Calculations on the reaction [C6H5N]H* + Ru(EtCp)(dmpd) → [C6H5N]Ru(EtCp)* + Hdmpd (Ru(EtCp)(dmpd) = (2,4-dimethylpentadienyl)(ethylcyclopentadienyl)ruthenium) at a full inhibitor layer of aniline (bound by aniline → C6H6N* + ½ H2; 4.5 per nm²) on clean (100)-oriented TiN surface (lateral cell area 1.78 nm², under 10 Pa of gas) with transition-state theory on rev-vdW-DF2//r2SCAN+rVV10 (remark: not checked against measurements; from a constrained structure, not a true saddle; its electronic state is in doubt; the final products' energy is unknown; with estimated vibrations) yield a log10 of the net rate per site in s⁻¹ at 150 °C, for this reaction in the absence of competing ones of -82.8, a log10 of the net rate per site in s⁻¹ at 250 °C, for this reaction in the absence of competing ones of -67.3 and a log10 of the net rate per site in s⁻¹ at 350 °C, for this reaction in the absence of competing ones of -56.7.

With transition-state theory on HSE06-D3(BJ)//r2SCAN+rVV10, we obtain for the reaction O-H* + CoCp2 → O-Co(C5H5)* + CpH (CoCp2 = bis(cyclopentadienyl)cobalt) at a full inhibitor layer of bis(dimethylamino)dimethylsilane (bound by SiMe2(NMe2)2 + H* → SiC4H12N* + C2H7N; 2.1 per nm²) on a-SiO₂ slab with 4.1 surface OH per nm² (lateral cell area 1.45 nm², under 10 Pa of gas) (remark: not checked against measurements; its electronic state is in doubt; one patch of a glass that a learned potential made; the slab has a lower form; with estimated vibrations) a log10 of the net rate per site in s⁻¹ at 150 °C, for this reaction in the absence of competing ones of -24.2, a log10 of the net rate per site in s⁻¹ at 250 °C, for this reaction in the absence of competing ones of -19.8 and a log10 of the net rate per site in s⁻¹ at 350 °C, for this reaction in the absence of competing ones of -16.7.

Calculations on the reaction [C5H14NSi]* + Ta(NMe2)5 → NMe2* + [C5H14NSi]Ta(NMe2)4* (Ta(NMe2)5 = pentakis(dimethylamido)tantalum) at a full inhibitor layer of (dimethylamino)trimethylsilane (bound by SiMe3(NMe2) → SiC5H14N* + ½ H2; 1.9 per nm²), less one molecule per cell, on clean Ru(0001) (lateral cell area 1.57 nm², under 10 Pa of gas) with transition-state theory on optB88-vdW//r2SCAN+rVV10 (remark: not checked against measurements; from a constrained structure, not a true saddle; the final products' energy is unknown; with estimated vibrations) yield a log10 of the net rate per site in s⁻¹ at 150 °C, for this reaction in the absence of competing ones of -31.4, a log10 of the net rate per site in s⁻¹ at 250 °C, for this reaction in the absence of competing ones of -25.3 and a log10 of the net rate per site in s⁻¹ at 350 °C, for this reaction in the absence of competing ones of -22.3.

Calculations on the reaction Ru(EtCp)2 → C14H17Ru* + H* (by C-H scission; Ru(EtCp)2 = bis(ethylcyclopentadienyl)ruthenium) at a full inhibitor layer of trimethoxy(propyl)silane (bound by Si(nPr)(OMe)3 → SiC5H13O2* + CH2O* + ½ H2; 2.0 per nm²), less one molecule per cell, on clean Mo(110) (lateral cell area 1.54 nm², under 10 Pa of gas) with transition-state theory on optB88-vdW//r2SCAN+rVV10 (remark: not checked against measurements; with estimated vibrations) yield a log10 of the net rate per site in s⁻¹ at 150 °C, for this reaction in the absence of competing ones of 4.2, a log10 of the net rate per site in s⁻¹ at 250 °C, for this reaction in the absence of competing ones of 4.1 and a log10 of the net rate per site in s⁻¹ at 350 °C, for this reaction in the absence of competing ones of 4.1.

With transition-state theory on optB88-vdW//r2SCAN+rVV10, we obtain for the reaction [C5H9O2]* + MoCl5 → Cl* + [C5H9O2]MoCl4 at a full inhibitor layer of pivalic acid (bound by tBuCOOH + NH2* → C5H9O2* + NH3; 3.4 per nm²) on amorphous Si₃N₄ surface with 4.3 NH₂ nm⁻² and 4.3 NH nm⁻² (lateral cell area 1.16 nm², under 10 Pa of gas) (remark: not checked against measurements; from a constrained structure, not a true saddle; its edge-sharing tetrahedra may be unusually reactive; one patch of a glass that a learned potential made; the final products' energy is unknown; the slab has a lower form; with estimated vibrations) a log10 of the net rate per site in s⁻¹ at 250 °C, for this reaction in the absence of competing ones of -50.8, a log10 of the net rate per site in s⁻¹ at 400 °C, for this reaction in the absence of competing ones of -40.0 and a log10 of the net rate per site in s⁻¹ at 550 °C, for this reaction in the absence of competing ones of -33.0.

With transition-state theory on optB88-vdW//r2SCAN+rVV10, we obtain for the reaction SiH2I2 → SiH2I* + I* at a full inhibitor layer of butanethiol (bound by BuSH → C4H9S* + ½ H2; 6.1 per nm²) on clean Cu(111) (lateral cell area 1.48 nm², under 10 Pa of gas) (remark: not checked against measurements; a higher saddle may lie on the way; no saddle was found; other bonds change too; the inhibitors move aside, over an unknown barrier; the product can fall back, so it assumes a further step that takes 1 s; the products lie above the transition state; with estimated vibrations) a log10 of the net rate per site in s⁻¹ at 250 °C, for this reaction in the absence of competing ones of -32.4, a log10 of the net rate per site in s⁻¹ at 400 °C, for this reaction in the absence of competing ones of -27.9 and a log10 of the net rate per site in s⁻¹ at 550 °C, for this reaction in the absence of competing ones of -25.0.

With transition-state theory on ωB97M-V//r2SCAN+rVV10, we obtain for the reaction [C2H5O]* + Mo(cht)(CO)3 → [C2H5O]Mo(cht)(CO)2* + CO (Mo(cht)(CO)3 = tricarbonyl(cycloheptatriene)molybdenum) at a full inhibitor layer of ethanol (bound by EtOH + OH* → C2H5O* + H2O; 5.4 per nm²) on amorphous Al2O3 with 7.2 OH per nm² (1.11 nm² cell, gas at 10 Pa) (remark: not checked against measurements; a spectator ligand has slipped on or left its metal; an unconfirmed saddle; one patch of a glass that a learned potential made; the separated products may be too high; the slab has a lower form; with estimated vibrations) a log10 of the net rate per site in s⁻¹ at 150 °C, for this reaction in the absence of competing ones of -21.0, a log10 of the net rate per site in s⁻¹ at 250 °C, for this reaction in the absence of competing ones of -17.4 and a log10 of the net rate per site in s⁻¹ at 350 °C, for this reaction in the absence of competing ones of -14.9.

Calculations on the reaction C3H9OSi* + H* → C3H10OSi at a full inhibitor layer of hexamethyldisilazane (bound by SiMe3(NHSiMe3) + H* → SiC3H9* + SiC3H11N; 2.5 per nm²) on amorphous HfO2 with 6.7 OH per nm² (1.19 nm² cell) with transition-state theory on r2SCAN+rVV10 (remark: this method missed its lab check on layers' densities and losses; one patch of a glass that a learned potential made) yield a log10 of the net rate per site in s⁻¹ at 150 °C, for this reaction in the absence of competing ones of -7.8, a log10 of the net rate per site in s⁻¹ at 250 °C, for this reaction in the absence of competing ones of -2.9, a log10 of the net rate per site in s⁻¹ at 350 °C, for this reaction in the absence of competing ones of 0.4 and a log10 of the net rate per site in s⁻¹ at 450 °C, for this reaction in the absence of competing ones of 2.8.

With transition-state theory on optB88-vdW//r2SCAN+rVV10, we obtain for the reaction [C5H4N]* + Hf(MeCp)2Me(OMe) → Me* + [C5H4N]Hf(MeCp)2(OMe)* (Hf(MeCp)2Me(OMe) = methoxo(methyl)bis(methylcyclopentadienyl)hafnium) at a full inhibitor layer of pyridine (bound by pyridine → C5H4N* + ½ H2; 4.7 per nm²), less one molecule per cell, on bare W(110) (1.48 nm² cell, gas at 10 Pa) (remark: not checked against measurements; from a constrained structure, not a true saddle; the product can fall back, so it assumes a further step that takes 1 s; the top may be a constrained point on the way into the layer; with estimated vibrations) a log10 of the net rate per site in s⁻¹ at 150 °C, for this reaction in the absence of competing ones of -15.2, a log10 of the net rate per site in s⁻¹ at 250 °C, for this reaction in the absence of competing ones of -15.6 and a log10 of the net rate per site in s⁻¹ at 350 °C, for this reaction in the absence of competing ones of -15.9.